Computed values

r2SCAN ΔSCF on r2SCAN+rVV10 geometries predicts that a surface Al atom (bonded to 3 N and F; 1.8 Å below the adsorbate-free surface's top heavy atom; one of 2 alike) beside intact adsorbed EtOH on AlN(0001) with 75% F coverage relative to the top-layer Al sites (adsorbed at a surface density of 1.00 × 10¹⁴ per cm²) (remark: its lab check passed, but had no case like this; the slab has an unscreened polarization field; the slab's own field lowers the top's lines by roughly 0.55 eV against the substrate's; its calibration, in a metal, may not carry over; a bond of the surface opens) has an Al 2p3/2 BE (vs. E$_{vac}$ of the adsorbate-free surface, one-point calibration to experiment) of 81.04 eV.
r2SCAN ΔSCF on r2SCAN+rVV10 geometries gives an Al atom (in C2H6Al; bonded to 2 C, and to 2 N of the surface) of the adsorbed product of the step N-H* + AlMe3 → N-AlMe2* + CH4 on NH-terminated TiN(111) (1 ML of NH on the sites of the next N layer) (adsorbed at a surface density of 1.08 × 10¹⁴ per cm²) (remark: its lab check passed, but had no case like this; an idealized termination; its calibration, in a metal, may not carry over; the product may have lower forms) an E$_{B}$(Al 2p3/2) (E$_{F}$ = 0, calibrated to one experimental line) of 73.11 eV.
r2SCAN ΔSCF on r2SCAN+rVV10 geometries gives a surface Al atom (bonded to 5 O, and to F of the adsorbate; 1.6 Å below the adsorbate-free surface's top heavy atom) beside reacted HF (split into F (on Al) and H (on O)) on hydroxylated α-Al2O3(1-102), with 4.1 terminal OH and 4.1 bridging OH per nm² (coverage 0.82 per nm²) (remark: its lab check passed, but had no case like this; its calibration, in a metal, may not carry over; other products may be lower) an Al 2p3/2 BE (vs. E$_{vac}$ of the adsorbate-free surface, one-point calibration to experiment) of 79.35 eV.
RPBE ΔSCF on r2SCAN+rVV10 geometries predicts that a surface Al atom (bonded to 9 Al, and to O of the adsorbate; level with the adsorbate-free surface's top heavy atom) beside reacted W(CO)6 (split into C6O5W (on Al) and O (on Al)) on clean Al(111) surface (adsorbed at a surface density of 0.91 × 10¹⁴ per cm²) (remark: its lab check passed, but had no case like this; other products may be lower) has an E$_{B}$(Al 2p3/2) (E$_{F}$ = 0, calibrated to one experimental line) of 73.08 eV and an E$_{B}$(Al 2p3/2) − E$_{B}$(substrate Al 2p3/2) of 0.44 eV.
PBEsol ΔSCF on r2SCAN+rVV10 geometries gives an Al atom (in CH3AlClO3; bonded to C and Cl, and to 2 O of the surface) of the adsorbed product of the step O-AlMeCl* + O3 → O-AlCl(CH2-OOOH)* (earlier: AlMe2Cl monomer binds at O-H and loses Me as CH4) on silanol-terminated SiO$_{2}$ (α-cristobalite, (101) face) with 4.9 single ≡Si–OH sites per nm² (adsorbed at a surface density of 0.61 × 10¹⁴ per cm²) (remark: its lab check passed, but had no case like this; its calibration, in a metal, may not carry over; the product may have lower forms) an Al 2p3/2 BE (vs. E$_{vac}$ of the adsorbate-free surface, one-point calibration to experiment) of 80.04 eV.